Compound & Space group & experiment & Functional & Coefficient of linear thermal expansion parallel to c at 300 K (machine learning force field) [ppm/K] \\
\hline
NbV$_2$P & P4$_2$/mmc & - & a learned potential, quasi-harmonic to first order, on a structure that the potential relaxed and DFT didn't & 12.4 \\
filled skutterudite BaIr$_4$As$_{12}$ & - & - & a learned potential, quasi-harmonic to first order, on a structure that the potential relaxed and DFT didn't & 6.6 \\
Tb$_3$Pd$_4$In & Im$\bar{3}$m & - & a learned potential, quasi-harmonic to first order, on a structure that the potential relaxed and DFT didn't & 16.1 \\
MgRh5Zn2B2 & P4/mbm & - & a learned potential, quasi-harmonic to first order, on a structure that the potential relaxed and DFT didn't & 8.0 \\
Y$_3$Os & Pnma & - & a learned potential, quasi-harmonic to first order, on a structure that the potential relaxed and DFT didn't & -2.0 \\
LuNiC$_2$ & Amm2 & - & a learned potential, quasi-harmonic to first order, on a structure that the potential relaxed and DFT didn't & 7.6 \\
Ni$_3$MnO$_4$ & Cmmm & - & a learned potential, quasi-harmonic to first order, on a structure that the potential relaxed and DFT didn't & 10.2 \\
BaCo$_6$Ni$_6$B$_6$ & R$\bar{3}$m & - & a learned potential, quasi-harmonic to first order, on a structure that the potential relaxed and DFT didn't & 7.4 \\
ZrMoP & P-62m & - & a learned potential, quasi-harmonic to first order, on a structure that the potential relaxed and DFT didn't & 9.1 \\
LuMnRh$_2$ & Fm$\bar{3}$m & - & a learned potential, quasi-harmonic to first order, on a structure that the potential relaxed and DFT didn't & 10.0 \\
Tb$_3$Rh$_4$In & P4/mmm & - & a learned potential, quasi-harmonic to first order, on a structure that the potential relaxed and DFT didn't & 8.4 \\
ScZr$_2$Sn & Cmcm & - & a learned potential, quasi-harmonic to first order, on a structure that the potential relaxed and DFT didn't & 8.2 \\
Dy2Pd3PbBi & R3m & - & a learned potential, quasi-harmonic to first order, on a structure that the potential relaxed and DFT didn't & 6.4 \\
DyRh2In & #225 & - & a learned potential, quasi-harmonic to first order, on a structure that the potential relaxed and DFT didn't & 10.5 \\
BaLa$_2$PtO$_5$ & P4/mbm & - & a learned potential, quasi-harmonic to first order, on a structure that the potential relaxed and DFT didn't & 6.0 \\
Li$_4$MnRh$_6$P$_6$ & Im$\bar{3}$m & - & a learned potential, quasi-harmonic to first order, on a structure that the potential relaxed and DFT didn't & 9.8 \\
RbZr2(PO4)3 & R-3c & linear thermal expansion coefficient = -0.36 10⁻⁶/K (rhombohedral, NaZr2(PO4)3 type, 293 to 1273 K, average linear coefficient) & a learned potential, quasi-harmonic to first order, on a structure that the potential relaxed and DFT didn't & 2.0 \\
antiperovskite Dy$_3$InN & - & - & a learned potential, quasi-harmonic to first order, on a structure that the potential relaxed and DFT didn't & 8.3 \\
BaOs4Bi12 & Im-3 & - & a learned potential, quasi-harmonic to first order, on a structure that the potential relaxed and DFT didn't & 9.4 \\
MgPd6PbB & P4/nmm & - & a learned potential, quasi-harmonic to first order, on a structure that the potential relaxed and DFT didn't & 11.7 \\
Nb$_5$GaSb$_2$ & I4/mcm & - & a learned potential, quasi-harmonic to first order, on a structure that the potential relaxed and DFT didn't & 11.2 \\
Hf$_3$Zr$_3$IrAl$_2$ & P$\bar{6}$2m & - & PET-MAD, quasi-harmonic to first order, on a structure that the potential relaxed and DFT didn't & 14.9 \\
Ca$_4$ScRh$_6$P$_6$ & Im$\bar{3}$m & - & a learned potential, quasi-harmonic to first order, on a structure that the potential relaxed and DFT didn't & 9.7 \\
Zr$_3$B$_4$C & R$\bar{3}$m & - & a learned potential, quasi-harmonic to first order, on a structure that the potential relaxed and DFT didn't & 5.7 \\